Calculations on interstitial W in zinc-blende GaP in F-43m with r²SCAN (remark: the spin is unsure; a lower state may be missing) yield a number of unpaired electrons in the +2 charge state of 2, a number of unpaired electrons in the +1 charge state of 1, a number of unpaired electrons in the 0 charge state of 0.0, a m_loc(W), q = +2, PAW-sphere projection of 1.27 μB and a m_loc(W), q = +1, PAW-sphere projection of 0.65 μB.